Calculated properties

1. rutile TiO2 in P42/mnm, Rh on Ti's site, charge +2, spin 3/2, about C2 symmetry, nucleus: Ti with 6 O at 1.80 to 2.19 Å, 3.07 Å from the atom with the most spin, mean of 2 alike: hybrid DFT (HSE06) (remark: not checked against measurements; the ground state is unsure) nuclear quadrupole coupling constant CQ of ⁴⁷Ti 21.7 MHz, electric field gradient asymmetry parameter 0.54